Within DFT (PBEsol), the (100) surface of AlSb (I-4m2) (21.7 Å film) is found to have a density of states within about 0.2 eV of the Fermi level of 0.350 states/eV per atom.
Within DFT (PBE), BaSrTiPbO6 (No. 25) (remark: doubtful) is found to have a hole mass (harmonic mean over directions) of 1.323 m_e, a shear modulus (Hill average) of 49.06 GPa, a Young's modulus (Hill average) of 125.0 GPa, a Poisson's ratio (Hill average) of 0.274, a longitudinal speed of sound in a polycrystal of 4.919 km/s and a transverse speed of sound in a polycrystal of 2.745 km/s.